DFT results

the Mn_Si substitution at the CSL Σ5 (210)[001] symmetric tilt boundary in CaF2-structured NiSi₂ (one solute atom per 1.30 nm²) was studied in RPBE (remark: not checked against measurements), where its lowest segregation energy, referenced to a substitutional site in bulk NiSi₂ (negative values favour segregation) equals -0.09 eV.